Calculated properties

According to HSE06-D3(BJ)//r²SCAN+rVV10, the ligand transfer F* + AlH(CH3)2 → H* + AlF(CH3)2, which hands H to a top Ga atom (originally bonded to 5 F) on five-coordinate site of GaF3(01-12) (2.01 nm² cell) (remark: r2SCAN+rVV10 missed its lab check on barriers; a barrierless path may exist; a higher saddle may lie on the way; a lower path may exist; the saddle covers only a later part of the step; the saddle covers only part of the step; the saddle may be that of another motion) has a reverse barrier (from the adsorbed products) of 0.40 eV.
According to LDA on r²SCAN+rVV10 geometries, a free-standing (-111) film of 6 cation layers cut from monoclinic (P21/c) HfO2 (bare, doped with 2 Al for Hf and 1 O vacancy per 44 Å² cell, dopants in the second cation layer) (remark: not checked against measurements; includes a move of the O vacancy to the surface) has a change on doping in the vacuum-level step (face near the dopants minus far face) of -0.24 eV.